At the DFT-r2SCAN level, titanium tin carbide MAX phase (P63/mmc, #194) shows a ΔHf of -0.8 eV atom⁻¹.

According to r2SCAN+D4, layered LiVO2 (R-3m) has a ΔHf of -2.6 eV atom⁻¹.